Calculated properties

PET-OMAD-S (machine-learned potential) predicts that orthorhombic WMoRuIr₅ (Pmm2, No. 25) has a Hill shear modulus of 215.5 GPa, a modulus of elasticity (Hill average) of 533.4 GPa, a Poisson's ratio (Hill) of 0.237, an isotropic aggregate VP of 5.648 km s⁻¹, a transverse elastic wave velocity in the polycrystal of 3.314 km s⁻¹ and an elastic Debye temperature θD of 451.7 K.

DFT-HSE06 gives SrGe5Te6 (C2/m) an average volume per atom of 28.8 Å³ per atom.

MACE-MPA-0 (machine-learned potential) predicts that tetragonal CSi₇ (P4̄m2, No. 115) (-1.5% uniaxial strain along [110]) has an average volume per atom of 17.4 Å³ per atom.

MACE-MPA-0 (machine-learned potential) gives orthorhombic Au₆Pd₂Sn₃Sb (Pmm2, No. 25) an average volume per atom of 23.0 Å³ per atom.

PET-OMat-S (machine-learned potential) predicts that cubic EuPd₅ (F4̄3m, No. 216) has an average volume per atom of 18.1 Å³ per atom.

DFT-r2SCAN gives hexagonal Fe₂Ni₇ (P6̄2m, No. 189) (+2.4% biaxial strain in the (10-10) plane) an average volume per atom of 11.2 Å³ per atom.

vdW-DF2 gives tetragonal Ta₂Ru₄CoNi (P4/mmm, No. 123) a mean density of states in a window of roughly ±0.2 eV centred on EF of 0.999 states/eV per atom.

DFT-r2SCAN predicts that TaNbRu2Cu4 (Pmm2) (-1% uniaxial strain along [001]) has a lattice parameter along the a axis of 3.664 Å, a lattice parameter b of 3.910 Å, a lattice constant c of 7.603 Å, a calculated density of 11.13 g/cm³, an average nearest-neighbour interatomic distance of 2.593 Å and a minimum first-shell distance around Ta of 2.534 Å.

DFT-r2SCAN predicts that cubic RhLi₇ (Fm3̄m, No. 225) (+1.12% shear strain between [001] and [110]) has an average nearest-neighbour interatomic distance of 2.791 Å, a minimum first-shell distance around Li of 2.791 Å and a distance from lithium to the furthest atom in its first coordination sphere of 2.813 Å.

DFT (LDA) predicts that trigonal MgScPt₂Ga₂ (P3̄m1, No. 164) has a mean density of states in a window of roughly ±0.2 eV centred on EF of 0.442 states/eV per atom.

DFT-PBEsol gives CaIn2SiO6 (Cc) (-1.2% biaxial strain in the (001) plane) a strain-induced change in total energy of 2.007 meV/atom and an average in-plane stress (tensile positive) of -1.898 GPa.

DFT-HSE06 predicts that tetragonal LuInH₄F₂ (I4/mmm, No. 139) has an average volume per atom of 16.9 Å³ per atom.

M06-SX predicts that B8 magnesium telluride (+1.5% biaxial strain in the (0001) plane) has a theoretical direct band gap of 2.738 eV, a reciprocal of the direction-averaged inverse hole effective mass of 0.303 mₑ, a strain-induced change in total energy of 3.925 meV/atom and an average in-plane stress (tensile positive) of 1.600 GPa. When unstrained MgTe (zincblende, F-43m) is measured, the band gap is 3.4 eV (direct, low temperature).

DFT-PBEsol gives monoclinic LiRuO₃ (P2₁/c, No. 14) a calculated density of 3.557 g/cm³, an average nearest-neighbour interatomic distance of 1.815 Å, a lattice parameter along the a axis of 5.693 Å, a lattice parameter b of 5.428 Å, a lattice constant c of 10.66 Å and a lattice angle β of the conventional cell of 117.8 degrees.

DFT-r2SCAN gives tetragonal NbRu₂Fe (P4/mmm, No. 123) a mean density of states in a window of roughly ±0.2 eV centred on EF of 0.460 states/eV per atom, an avg. Fermi velocity vF of 4.020 10⁵ m/s, a near-EF spin polarization of -21.53 %, a Hill shear modulus of 101.8 GPa, a modulus of elasticity (Hill average) of 266.5 GPa and a C11 of 365.1 GPa.

DFT-PBEsol gives tetragonal ZrSnS₄ (P4̄m2, No. 115) (-2% uniaxial strain along [001]) a theoretical direct band gap of 0.888 eV.